Computed values

With ωB97M-V/C-PCM//B3LYP-D4, we obtain for the aqueous cleavage of the Si-N bond of Si(NH2)2(OH)-NH2 (a cluster model of silicon nitride) by HF with H3O⁺ (3 further explicit waters, etchant at 1 mol/L, its parts already together, associative path) (remark: this method missed its lab check) a G(reactant complex) − G(separated reactants) at 25 °C of -40.4 kJ/mol, a Gibbs energy of activation Δ‡G for TS1 measured from the isolated reactants (formation of the Si-F bond, 25 °C) of -27.0 kJ/mol, a free energy of the adduct intermediate relative to the isolated reactants at 25 °C of -134.2 kJ/mol, a Gibbs energy at 25 °C of the second transition state, where the silicon–nitrogen bond breaks, referenced to infinitely separated reactants of -90.9 kJ/mol and a product-complex free energy at 25 °C, referenced to the free reactants of -194.1 kJ/mol.

With DLPNO-CCSD(T)/CBS//B3LYP-D4 plus ωB97M-V/SMD solvation, we obtain for the aqueous cleavage of the Si-Si bond of SiH2(SiH3)-SiH3 (a cluster model of silicon) by HF2⁻ (3 further explicit waters, etchant at 1 mol/L, associative path) (remark: this method missed its lab check) a G(reactant complex) − G(separated reactants) at 25 °C of 32.6 kJ/mol, a Gibbs free energy of the first transition state (Si-F bond formation and 2 H transfers) relative to the separated reactants at 25 °C of 84.5 kJ/mol, a G(first intermediate, adduct) − G(separated reactants) at 25 °C of 74.8 kJ/mol, a Gibbs energy of the 2nd intermediate with respect to the infinitely separated reactants at 25 °C (bond ruptured, new group attached to the centre) of 112.1 kJ/mol, an INT3 free energy at 25 °C referenced to infinitely separated reactants (after bond scission, with a new group on the reaction center) of 116.4 kJ/mol and a ΔG(TS4) vs. separated reactants (2 H transfers, 25 °C) of 118.5 kJ/mol.

Calculations on F⁻-induced Si–O scission of Si(NHSiH₃)(OSiH₃)(OH)-OSiH₃ (SiON cluster model) in water (with 3 extra explicit water molecules and 1 M etchant, via an associative route) with LC-ωPBE-D3(BJ)/SMD//B3LYP-D4 (remark: this method missed its lab check) yield a G(reactant complex) − G(separated reactants) at 25 °C of 28.5 kJ/mol, a Gibbs energy of activation Δ‡G for TS1 measured from the isolated reactants (formation of the Si-F bond, 25 °C) of 46.1 kJ/mol, a free energy of the adduct intermediate relative to the isolated reactants at 25 °C of 32.7 kJ/mol, a Gibbs energy at 25 °C of the second transition state, where the silicon–oxygen bond breaks, referenced to infinitely separated reactants of 78.1 kJ/mol and a product-complex free energy at 25 °C, referenced to the free reactants of 39.0 kJ/mol.

Calculations on the aqueous Sc(OH)₂(H₂O)-OSc(OH)₂(H₂O) + H₃PO₄ reaction (Sc–O cleavage, Sc₂O₃ cluster model) (3 added explicit waters, c(etchant) = 1 mol/L, via initial addition of the new group to the metal) with r2SCAN-D4/SMD//B3LYP-D4 (remark: this method missed its lab check; includes the metal's uptake of water; the metal may hold too few waters; forms with a further bridge, which can be much lower, were left out) yield a G(reactant complex) − G(separated reactants) at 25 °C of -102.2 kJ/mol, a Gibbs energy of activation Δ‡G for TS1 measured from the isolated reactants (formation of the Sc-O bond, 25 °C) of -97.8 kJ/mol, a G_rel of the intermediate after coordination of a new non-water ligand to the metal and before bond cleavage (25 °C, reference: separated reactants) of -151.3 kJ/mol, a Gibbs energy at 25 °C of the second transition state, where the scandium–oxygen bond breaks, referenced to infinitely separated reactants of -102.1 kJ/mol and a product-complex free energy at 25 °C, referenced to the free reactants of -108.5 kJ/mol.

Calculations on Hf-N scission by HF at an oxidized Hf nitride surface (aqueous, cluster model Hf(OH)₃-NH₂) (3 added explicit waters, c(etchant) = 1 mol/L, via initial addition of the new group to the metal) with ωB97M-V/SMD//B3LYP-D4 (remark: this method missed its lab check; includes the metal's uptake of water; the metal may hold too few waters) yield a G(reactant complex) − G(separated reactants) at 25 °C of -137.9 kJ/mol, a Gibbs energy of activation Δ‡G for TS1 measured from the isolated reactants (formation of the Hf-F bond, 25 °C) of -98.7 kJ/mol, a G_rel of the intermediate after coordination of a new non-water ligand to the metal and before bond cleavage (25 °C, reference: separated reactants) of -177.5 kJ/mol, a Gibbs energy at 25 °C of the second transition state, where the hafnium–nitrogen bond breaks, referenced to infinitely separated reactants of -118.9 kJ/mol and a product-complex free energy at 25 °C, referenced to the free reactants of -169.2 kJ/mol.

Calculations on the aqueous cleavage of the Ga-O bond of Ga(OH)2(H2O)-OIn(OH)2(H2O) (a cluster model of an oxide of In, Ga, Zn or Sn, such as IGZO or ITO) by HF2⁻ (3 further explicit waters, etchant at 1 mol/L, a path on which the metal first binds the new group) with r2SCAN-D4/SMD//B3LYP-D4 (remark: this method missed its lab check; includes the metal's uptake of water; the metal may hold too few waters; forms with a further bridge, which can be much lower, were left out) yield a G(reactant complex) − G(separated reactants) at 25 °C of -65.8 kJ/mol, a Gibbs energy of activation Δ‡G for TS1 measured from the isolated reactants (formation of the Ga-F bond, 25 °C) of -51.9 kJ/mol, a G_rel of the 1st intermediate (intact bond, new metal-bound group other than H2O, T = 25 °C, referenced to separated reactants) of -51.9 kJ/mol, a ΔG‡(TS2) with respect to the separated reactants for Ga–F bond formation at 25 °C of -48.0 kJ/mol, a ΔG of the second intermediate vs. separated reactants (bond intact, new ligand other than H2O on the metal, 25 °C) of -64.4 kJ/mol and a product-complex free energy at 25 °C, referenced to the free reactants of -47.0 kJ/mol.

With LC-ωPBE-D3(BJ)/SMD//B3LYP-D4, we obtain for Ge–H bond cleavage by F⁻ in the germanium cluster model GeH(GeH₃)₂–H in aqueous solution (no further explicit waters, etchant at 1 mol/L, direct path with no adduct) (remark: this method missed its lab check; with so few waters the separated reactants lie too high, so the etchant seems too reactive) a G(reactant complex) − G(separated reactants) at 25 °C of 17.2 kJ/mol and a product-complex free energy at 25 °C, referenced to the free reactants of 125.5 kJ/mol.

With LC-ωPBE-D3(BJ)/SMD//B3LYP-D4, we obtain for the aqueous cleavage of the Ge-O bond of Ge(GeH3)3-OGeH3 (a cluster model of germanium's native oxide) by water (direct pathway with no adduct intermediate, in pure water, 3 extra water molecules treated explicitly) (remark: this method missed its lab check) a G(reactant complex) − G(separated reactants) at 25 °C of 6.5 kJ/mol, a Gibbs free energy of the transition state (Ge–O formation, Ge–O cleavage and 4 H transfers) relative to the separated reactants at 25 °C of 99.7 kJ/mol and a product-complex free energy at 25 °C, referenced to the free reactants of 19.0 kJ/mol.

Calculations on the aqueous oxidation of the Si-Si bond of SiH2(OH)-Si(SiH3)(GeH3)2 (a cluster model of SiGe) by peracetic acid (stepwise oxidation mechanism, 3 additional explicit waters, etchant concentration 1 mol/L) with ωB97M-V/C-PCM//B3LYP-D4 (remark: this method missed its lab check) yield a G(reactant complex) − G(separated reactants) at 25 °C of 39.1 kJ/mol, a ΔG at 25 °C from the separated reactants to the first transition state (Si–O bond formation with hydrogen transfer) of 101.9 kJ/mol, a free energy of the adduct intermediate relative to the isolated reactants at 25 °C of 78.5 kJ/mol, a Gibbs free energy change from the free reactants to the second transition state (Si–O bond forms as the Si–Si and O–O bonds break) at 25 °C of 89.0 kJ/mol and a product-complex free energy at 25 °C, referenced to the free reactants of -486.0 kJ/mol.

Calculations on the aqueous cleavage of the Si-N bond of Si(OSi(OH)3)(OH)2-NHSiH3 (a cluster model of nitride with silica on it) by HF (with 3 extra explicit water molecules and 1 M etchant, via an associative route) with LC-ωPBE-D3(BJ)/SMD//B3LYP-D4 (remark: this method missed its lab check) yield a G(reactant complex) − G(separated reactants) at 25 °C of 22.7 kJ/mol, a Gibbs energy of activation Δ‡G for TS1 measured from the isolated reactants (formation of the Si-F bond, 25 °C) of 39.3 kJ/mol, a free energy of the adduct intermediate relative to the isolated reactants at 25 °C of -12.5 kJ/mol, a Gibbs energy at 25 °C of the second transition state, where the silicon–nitrogen bond breaks, referenced to infinitely separated reactants of 0.6 kJ/mol and a product-complex free energy at 25 °C, referenced to the free reactants of -31.0 kJ/mol.

Calculations on Si–C bond cleavage in Si(OH)₃-CH₂SiH₃ (SiC or SiCO cluster model) via acid hydrolysis with H₃O⁺ in water (extra explicit H2O: 3, etchant: 1 mol/L, mechanism: dissociative) with ωB97M-V/C-PCM//B3LYP-D4 (remark: this method missed its lab check; probably too high, as the hydronium must stay beside the bond) yield a G(reactant complex) − G(separated reactants) at 25 °C of 25.5 kJ/mol, a free energy ΔG at 25 °C of the first activated complex, for transfer of H, taking the separated reactants as zero of 160.1 kJ/mol, a free energy of INT1 (bond still intact) relative to isolated reactants at 25 °C of 136.6 kJ/mol, a ΔG‡(TS2) with respect to the separated reactants for Si–C scission with H transfer at 25 °C of 149.6 kJ/mol, a free-energy change at 25 °C from the separated reactants to the second intermediate (in which the bond is broken and the site left vacant) of 136.0 kJ/mol and a Gibbs energy of the third intermediate relative to the separated reactants (with the bond broken and nothing in its place, 25 °C) of 112.1 kJ/mol.

Calculations on the aqueous cleavage of the Si-N bond of Si(OH)3-NHBH2 (a cluster model of SiBN) by OH⁻ (3 further explicit waters, etchant at 1 mol/L, associative path) with PBE0-D3(BJ)/SMD//B3LYP-D4 (remark: this method missed its lab check) yield a G(reactant complex) − G(separated reactants) at 25 °C of -15.9 kJ/mol, a Gibbs energy of activation Δ‡G for TS1 measured from the isolated reactants (formation of the Si-O bond, 25 °C) of 47.9 kJ/mol, a free energy of the adduct intermediate relative to the isolated reactants at 25 °C of 18.4 kJ/mol, a Gibbs free energy of TS2 (Si–N bond cleavage with H transfer) relative to the separated reactants at 25 °C of 58.9 kJ/mol and a product-complex free energy at 25 °C, referenced to the free reactants of -54.8 kJ/mol.

With ωB97M-V/C-PCM//B3LYP-D4, we obtain for Ge(GeH₃)₂F-H oxidation at the Ge-H bond (Ge cluster model, oxidant: HO₂⁻, solvent: water) (stepwise oxidation mechanism, 3 additional explicit waters, etchant concentration 1 mol/L) (remark: this method missed its lab check) a G(reactant complex) − G(separated reactants) at 25 °C of 10.7 kJ/mol, a free energy of the adduct intermediate relative to the isolated reactants at 25 °C of -22.6 kJ/mol and a product-complex free energy at 25 °C, referenced to the free reactants of -385.1 kJ/mol.

Calculations on the wet-etch step in which aqueous OH⁻ breaks the Si-Sn bond of the SiGeSn cluster model SiH₃-SnH₃ (with 3 extra explicit water molecules and 1 M etchant, via an associative route) with ωB97M-V/C-PCM//B3LYP-D4 (remark: this method missed its lab check) yield a G(reactant complex) − G(separated reactants) at 25 °C of 44.1 kJ/mol, a Gibbs energy of activation Δ‡G for TS1 measured from the isolated reactants (formation of the Si-O bond, 25 °C) of 44.7 kJ/mol, a G(first intermediate, adduct) − G(separated reactants) at 25 °C of 31.3 kJ/mol, a Gibbs energy at 25 °C of the second transition state, where the silicon–tin bond breaks, referenced to infinitely separated reactants of 33.2 kJ/mol, a Gibbs energy of the 2nd intermediate with respect to the infinitely separated reactants at 25 °C (bond ruptured, new group attached to the centre) of -36.0 kJ/mol and a Gibbs energy ΔG of transition state 3 (hydrogen transfer step) with respect to infinitely separated reactants at 25 °C of -2.2 kJ/mol.

Calculations on the aqueous cleavage of the Ge-H bond of GeH(GeH3)2-H (a cluster model of germanium) by water (no further explicit waters, etchant at 1 mol/L, direct path with no adduct) with DLPNO-CCSD(T)/CBS//B3LYP-D4 plus ωB97M-V/SMD solvation (remark: this method missed its lab check) yield a G(reactant complex) − G(separated reactants) at 25 °C of 12.8 kJ/mol, a Gibbs energy of the activated complex minus that of the isolated reactants at 25 °C (Ge–O formation and Ge–H rupture with transfer of hydrogen) of 229.9 kJ/mol and a product-complex free energy at 25 °C, referenced to the free reactants of 22.3 kJ/mol.

With PBE0-D3(BJ)/SMD//B3LYP-D4, we obtain for the aqueous cleavage of the Si-Si bond of Si(OSiH3)(SiH3)2-SiH3 (a cluster model of silicon under its native oxide) by F⁻ (with 3 extra explicit water molecules and 1 M etchant, via an associative route) (remark: this method missed its lab check) a G(reactant complex) − G(separated reactants) at 25 °C of 33.1 kJ/mol, a Gibbs energy of activation Δ‡G for TS1 measured from the isolated reactants (formation of the Si-F bond, 25 °C) of 60.8 kJ/mol, a G(first intermediate, adduct) − G(separated reactants) at 25 °C of 48.1 kJ/mol, a Gibbs energy of the 2nd intermediate with respect to the infinitely separated reactants at 25 °C (bond ruptured, new group attached to the centre) of 79.2 kJ/mol, a free energy at 25 °C of the third activated complex (2 hydrogen transfers) with the separated reactants taken as zero of 101.7 kJ/mol and a product-complex free energy at 25 °C, referenced to the free reactants of -28.7 kJ/mol.

Calculations on the wet-etch step in which aqueous HF₂⁻ breaks the In-O bond of the In₂O₃ cluster model InF₂(H₂O)-OIn(OH)₂(H₂O) (3 added explicit waters, c(etchant) = 1 mol/L, via initial addition of the new group to the metal) with LC-ωPBE-D3(BJ)/SMD//B3LYP-D4 (remark: this method missed its lab check; includes the metal's uptake of water; the metal may hold too few waters; forms with a further bridge, which can be much lower, were left out) yield a G(reactant complex) − G(separated reactants) at 25 °C of -49.1 kJ/mol, a Gibbs energy of activation Δ‡G for TS1 measured from the isolated reactants (formation of the In-F bond, 25 °C) of -33.6 kJ/mol, a G_rel of the 1st intermediate (intact bond, new metal-bound group other than H2O, T = 25 °C, referenced to separated reactants) of -81.8 kJ/mol, a ΔG‡(TS2) with respect to the separated reactants for In–F bond formation at 25 °C of -42.0 kJ/mol, a ΔG of the second intermediate vs. separated reactants (bond intact, new ligand other than H2O on the metal, 25 °C) of -88.2 kJ/mol and a ΔG(separated reactants → In-O cleavage TS3) at 25 °C of -37.5 kJ/mol.

Calculations on the aqueous cleavage of the Si-C bond of Si(OH)3-C≡CH (a cluster model of a low-k film, as made or after a plasma) by acid hydrolysis with H3O⁺ (3 further explicit waters, etchant at 1 mol/L, associative path) with LC-ωPBE-D3(BJ)/SMD//B3LYP-D4 (remark: this method missed its lab check; probably too high, as the hydronium must stay beside the bond) yield a G(reactant complex) − G(separated reactants) at 25 °C of 32.7 kJ/mol, a Gibbs energy of activation Δ‡G for TS1 measured from the isolated reactants (formation of the Si-O bond, 25 °C) of 84.6 kJ/mol, a free energy of the adduct intermediate relative to the isolated reactants at 25 °C of 78.0 kJ/mol, a second transition-state free energy at 25 °C for silicon–carbon bond cleavage with 3 hydrogen transfers, referenced to infinitely separated reactants of 155.7 kJ/mol and a product-complex free energy at 25 °C, referenced to the free reactants of -24.9 kJ/mol.

With ωB97M-V/SMD//B3LYP-D4, we obtain for the aqueous cleavage of the Si-O bond of Si(OH)3-OSi(OH)3 (a cluster model of SiO2) by water (helped by H2PO4⁻) (3 further explicit waters, etchant at 1 mol/L, associative path) (remark: this method missed its lab check) a G(reactant complex) − G(separated reactants) at 25 °C of -14.6 kJ/mol, a ΔG at 25 °C from the separated reactants to the first transition state (Si–O bond formation with hydrogen transfer) of 50.3 kJ/mol, a free energy of the adduct intermediate relative to the isolated reactants at 25 °C of 43.8 kJ/mol, a Gibbs free energy of TS2 (Si–O bond cleavage with H transfer) relative to the separated reactants at 25 °C of 52.2 kJ/mol and a product-complex free energy at 25 °C, referenced to the free reactants of 3.9 kJ/mol.

Calculations on the cleavage of the Si-N bond in Si(OH)₃-NHSiH₃ (a Si3N4 model cluster) by aqueous F⁻ (1 further explicit water, etchant at 1 mol/L, associative path) with ωB97M-V/SMD//B3LYP-D4 (remark: this method missed its lab check; with so few waters the separated reactants lie too high, so the etchant seems too reactive) yield a G(reactant complex) − G(separated reactants) at 25 °C of -13.4 kJ/mol, a Gibbs energy of activation Δ‡G for TS1 measured from the isolated reactants (formation of the Si-F bond, 25 °C) of 2.4 kJ/mol, a G(first intermediate, adduct) − G(separated reactants) at 25 °C of -13.8 kJ/mol, a ΔG of the second intermediate vs. separated reactants (adduct, 25 °C) of 33.9 kJ/mol and a product-complex free energy at 25 °C, referenced to the free reactants of -26.4 kJ/mol.

With ωB97M-V/C-PCM//B3LYP-D4, we obtain for the aqueous cleavage of the Ge-Si bond of GeH-Si at a corner of a ten-atom cage cut from silicon and capped with H, as on a (111) face, with Si elsewhere (a cluster model of SiGe) by water (3 further explicit waters, in pure water, direct path with no adduct) (remark: this method missed its lab check) a G(reactant complex) − G(separated reactants) at 25 °C of 30.6 kJ/mol, a Gibbs free energy of the first transition state (Ge-O bond formation and Ge-Si bond cleavage) relative to the separated reactants at 25 °C of 203.0 kJ/mol, a relative Gibbs energy ΔG of the intermediate (bond cleaved, incoming group bound to the central atom, 25 °C, separated reactants as zero) of 191.0 kJ/mol and a product-complex free energy at 25 °C, referenced to the free reactants of 48.8 kJ/mol.

With ωB97M-V/C-PCM//B3LYP-D4, we obtain for the wet-etch step in which HF₂⁻(aq) cleaves the Zn-O bond of Zn(OH)(H₂O)₂-OSn(OH)₃ (a cluster standing in for IGZO, ITO or another oxide of In, Ga, Zn or Sn) (3 added explicit waters, c(etchant) = 1 mol/L, via initial addition of the new group to the metal) (remark: this method missed its lab check; includes the metal's uptake of water; the metal may hold too few waters; forms with a further bridge, which can be much lower, were left out) a G(reactant complex) − G(separated reactants) at 25 °C of -98.2 kJ/mol, a Gibbs energy of activation Δ‡G for TS1 measured from the isolated reactants (formation of the Zn-F bond, 25 °C) of -93.6 kJ/mol, a G_rel of the 1st intermediate (intact bond, new metal-bound group other than H2O, T = 25 °C, referenced to separated reactants) of -132.0 kJ/mol, a ΔG‡(TS2) with respect to the separated reactants for Zn–F bond formation at 25 °C of -115.0 kJ/mol, a ΔG of the second intermediate vs. separated reactants (bond intact, new ligand other than H2O on the metal, 25 °C) of -132.7 kJ/mol and a ΔG(separated reactants → Zn-O cleavage TS3) at 25 °C of -94.4 kJ/mol.

With ωB97M-V/C-PCM//B3LYP-D4, we obtain for the solution-phase oxidation by HO₂⁻ of the Ga–As linkage in Ga(OH)₂(H₂O)–AsH₂ (a cluster mimicking GaAs, with water as solvent) (stepwise oxidation mechanism, 3 additional explicit waters, etchant concentration 1 mol/L) (remark: this method missed its lab check; includes the metal's uptake of water; the metal may hold too few waters) a G(reactant complex) − G(separated reactants) at 25 °C of -61.8 kJ/mol, a Gibbs energy of the first intermediate relative to the separated reactants (with the bond whole and no new group other than water on the metal after the oxidant has split, 25 °C) of -282.8 kJ/mol, a ΔG‡(TS2) with respect to the separated reactants for Ga–O bond formation at 25 °C of -258.0 kJ/mol, a Gibbs energy of the second intermediate relative to the separated reactants (with the bond whole and a new group other than water on the metal after the oxidant has split, 25 °C) of -263.4 kJ/mol, a ΔG of TS3 vs. separated reactants (Ga-As bond breaking, 2 H transfers, 25 °C) of -244.3 kJ/mol and a product-complex free energy at 25 °C, referenced to the free reactants of -364.4 kJ/mol.

With ωB97M-V/C-PCM//B3LYP-D4, we obtain for the aqueous oxidation of the Ge-Ge bond of GeH(GeH3)2-GeH3 (a cluster model of germanium) by peracetic acid (3 further explicit waters, etchant at 1 mol/L, one-step oxidation) (remark: this method missed its lab check) a G(reactant complex) − G(separated reactants) at 25 °C of 40.7 kJ/mol and a product-complex free energy at 25 °C, referenced to the free reactants of -306.6 kJ/mol.

With ωB97M-V/C-PCM//B3LYP-D4, we obtain for the aqueous cleavage of the Hf-N bond of Hf(OH)3-NH2 (a cluster model of the oxidised surface of a nitride of Hf) by water (3 further explicit waters, in pure water, hydrolysis) (remark: this method missed its lab check; includes the metal's uptake of water; the metal may hold too few waters) a G(reactant complex) − G(separated reactants) at 25 °C of -167.4 kJ/mol, a Gibbs free energy of activation for Hf–N bond cleavage at 25 °C relative to the separated reactants of -105.5 kJ/mol and a product-complex free energy at 25 °C, referenced to the free reactants of -148.9 kJ/mol.

Calculations on the aqueous cleavage of the Si-O bond of Si(CH2Cl)(OH)2-OSiH3 (a cluster model of a low-k film or a silane's monolayer) by acid hydrolysis with H3O⁺ (with 3 extra explicit water molecules and 1 M etchant, via an associative route) with LC-ωPBE-D3(BJ)/SMD//B3LYP-D4 (remark: this method missed its lab check; probably too high, as the hydronium must stay beside the bond) yield a G(reactant complex) − G(separated reactants) at 25 °C of 36.0 kJ/mol, a free energy of the adduct intermediate relative to the isolated reactants at 25 °C of 89.6 kJ/mol, a Gibbs free energy of TS2 (Si–O bond cleavage with H transfer) relative to the separated reactants at 25 °C of 93.6 kJ/mol and a product-complex free energy at 25 °C, referenced to the free reactants of 57.5 kJ/mol.

With ωB97M-V/SMD//B3LYP-D4, we obtain for the aqueous oxidation of the Si-H bond of Si(SiH3)(CH3)(OH)-H (a cluster model of silicon with carbon) by peracetic acid (stepwise oxidation mechanism, 3 additional explicit waters, etchant concentration 1 mol/L) (remark: this method missed its lab check) a G(reactant complex) − G(separated reactants) at 25 °C of 19.0 kJ/mol, a Gibbs energy of activation Δ‡G for TS1 measured from the isolated reactants (formation of the Si-O bond, 25 °C) of 98.2 kJ/mol, a free energy of the adduct intermediate relative to the isolated reactants at 25 °C of 82.9 kJ/mol, a ΔG‡ of TS2 measured from the separated reactants at 25 °C (H–O formation with Si–H and O–O scission) of 119.4 kJ/mol and a product-complex free energy at 25 °C, referenced to the free reactants of -436.2 kJ/mol.

Calculations on aqueous-phase Si–O hydrolysis of the borosilicate glass model SiF₃–OB(OH)₂ with H₃O⁺ as the acid (with 3 extra explicit water molecules and 1 M etchant, via an associative route) with PBE0-D3(BJ)/SMD//B3LYP-D4 (remark: this method missed its lab check; probably too high, as the hydronium must stay beside the bond) yield a G(reactant complex) − G(separated reactants) at 25 °C of 33.9 kJ/mol, a G(first intermediate, adduct) − G(separated reactants) at 25 °C of 41.1 kJ/mol, a ΔG‡(TS2) with respect to the separated reactants for Si–O bond formation at 25 °C of 71.6 kJ/mol, a ΔG of the second intermediate vs. separated reactants (adduct, 25 °C) of 58.5 kJ/mol, a G(INT3, adduct) − G(separated reactants) at 25 °C of 57.4 kJ/mol and a Gibbs free energy of TS4 (Si–O cleavage and H transfer) relative to the separated reactants at 25 °C of 66.3 kJ/mol.

With ωB97M-V/C-PCM//B3LYP-D4, we obtain for Si–Ge bond cleavage by aqueous HF₂⁻ in Si(OSiH₃)₂(GeH₃)-GeH₃ (a cluster model of SiGe beneath its native oxide) (with 3 extra explicit water molecules and 1 M etchant, via an associative route) (remark: this method missed its lab check) a G(reactant complex) − G(separated reactants) at 25 °C of 42.2 kJ/mol, a Gibbs energy of activation Δ‡G for TS1 measured from the isolated reactants (formation of the Si-F bond, 25 °C) of 52.4 kJ/mol, a G(first intermediate, adduct) − G(separated reactants) at 25 °C of 28.3 kJ/mol, a Gibbs energy at 25 °C of the second transition state, where the silicon–germanium bond breaks, referenced to infinitely separated reactants of 39.4 kJ/mol, a Gibbs energy of the 2nd intermediate with respect to the infinitely separated reactants at 25 °C (bond ruptured, new group attached to the centre) of 22.7 kJ/mol and a Gibbs energy ΔG of transition state 3 (hydrogen transfer step) with respect to infinitely separated reactants at 25 °C of 53.0 kJ/mol.

With PBE0-D3(BJ)/SMD//B3LYP-D4, we obtain for the aqueous GeH(GeH₃)(SiH₃)-SiH₃ + HF reaction (Ge–Si cleavage, SiGe cluster model) (3 extra explicit H2O, [etchant] = 1 M, direct route, no adduct) (remark: this method missed its lab check) a G(reactant complex) − G(separated reactants) at 25 °C of 28.2 kJ/mol, a ΔG(25 °C) for separated reactants → TS (Ge–Si cleavage with Ge–F formation and 3 H transfers) of 179.6 kJ/mol and a product-complex free energy at 25 °C, referenced to the free reactants of 50.5 kJ/mol.

Calculations on Ge–H bond oxidation by peracetic acid (PAA) in water for the GeH₂(SiH₃)-H cluster model of SiGe (microsolvated by 3 additional waters, 1 mol/L etchant, concerted oxidation) with LC-ωPBE-D3(BJ)/SMD//B3LYP-D4 (remark: this method missed its lab check) yield a G(reactant complex) − G(separated reactants) at 25 °C of 22.5 kJ/mol, a ΔGTS vs. isolated reactants (Ge–O + H–O formation, Ge–H + O–O scission, T = 25 °C) of 154.2 kJ/mol and a product-complex free energy at 25 °C, referenced to the free reactants of -338.6 kJ/mol.

Calculations on the Si–N scission of a water-solvated silicon nitride cluster (Si(OH)₃-NHSiF₃) by HF in combination with the H₃O⁺ cation (3 extra explicit H2O, [preassociated etchant] = 1 M, associative mechanism) with LC-ωPBE-D3(BJ)/SMD//B3LYP-D4 (remark: this method missed its lab check) yield a G(reactant complex) − G(separated reactants) at 25 °C of 28.5 kJ/mol, a ΔG at 25 °C from the separated reactants to the first transition state (Si–F bond formation with hydrogen transfer) of 57.6 kJ/mol, a G(first intermediate, adduct) − G(separated reactants) at 25 °C of 36.2 kJ/mol, a ΔG of the second intermediate vs. separated reactants (adduct, 25 °C) of 10.4 kJ/mol, a Gibbs energy ΔG of transition state 3 (hydrogen transfer step) with respect to infinitely separated reactants at 25 °C of 40.7 kJ/mol and a G(INT3, adduct) − G(separated reactants) at 25 °C of 19.8 kJ/mol.